First-principles data

When Tl3MnBr5 (space group I4/mcm) is calculated with r²SCAN+U+rVV10 shifted to the HSE06 gap, the refractive index n (λ → ∞) is 2.17, the ion-clamped dielectric constant is 4.70, the refractive index n (λ = 589 nm) is 2.27, the birefringence Δn at long wavelengths is 0.052, the optical anisotropy Δn (589 nm) is 0.067 and the Abbe number (νd) is 16. We ran r²SCAN+U shifted to the HSE06 gap on Sr5Cr3O12F (space group No. 4) and found that its refractive index n (λ → ∞) is 1.88, its ion-clamped dielectric constant is 3.53, its refractive index n (λ = 589 nm) is 1.97, its birefringence Δn at long wavelengths is 0.016, its optical anisotropy Δn (589 nm) is 0.029 and its E_onset (direct absorption, α = 1/μm) is 2.34 eV.